DFT results

Calculations on a sheet of BiSbSeTe$_{2}$ (ε$_{yy}$ = +4.5%, other strain components zero, y in-plane and ⊥ shortest lattice vector) with PW91 yield a CBM effective mass of 0.10 mₑ.

With GLLB-SC, we obtain for cubic Cs$_{2}$AgYCl$_{6}$ in Fm$\bar{3}$m, cubic (remark: doubtful) a CBM effective mass of 0.56 mₑ.

With AM05, we obtain for Y3Al2BN6 in P3m1 a CBM effective mass of 0.26 mₑ.

With r²SCAN+D3(BJ), we obtain for monoclinic TiPtS$_{2}$Se$_{2}$ in Pm, monoclinic (remark: doubtful) a CBM effective mass of 0.52 mₑ.

Calculations on Cu2InGaO4 in P-3m1 (-2% biaxial strain in the (10-10) plane) with DFT-PBE yield a CBM effective mass of 0.48 mₑ.

With DFT-PBE, we obtain for monoclinic ordered GeS$_{0.75}$Se$_{1.25}$ in C2, monoclinic (remark: doubtful) a CBM effective mass of 2.22 mₑ.

Calculations on rhombohedral YInN$_{2}$ in R$\bar{3}$m, rhombohedral with DFT-PBEsol yield a CBM effective mass of 0.18 mₑ.

With DFT-PBE, we obtain for monoclinic InCu$_{7}$O$_{4}$ in C2/m, monoclinic (uniaxially strained by +0.5% along [001]) a CBM effective mass of 0.21 mₑ.